First-principles data

Formula; Case; Method; Remark; Result
MoF6 on the unhydroxylated, clean rutile SnO2(110) slab; coverage 0.78 per nm², reacted: split into MoF5 (on O and Sn) and F (on Sn), 1 Mo-F bond opened; HSE06-D3//r2SCAN+rVV10; "not checked against measurements; depends on the slab's thickness; other products may be lower"; ΔE_ads, reactive, from the gas phase (exothermic < 0) -2.47 eV
NH2/H-terminated Si(100)-(2×1) (one of each per dimer, all NH2 on one side of the row); etch step (*Si)2(*SiH)Si(NH2) + HF(g) → (*Si)(*SiH)SiF(NH2) + *SiH (HF breaking the Si-Si back bond), 1.18 nm² cell; HSE06-D3(BJ)//r2SCAN+rVV10; "its k-points omit Γ, so the gap may be too wide; the product has a lower form"; calculated post-reaction thin-slab bandgap (products adsorbed, surface states included) 2.11 eV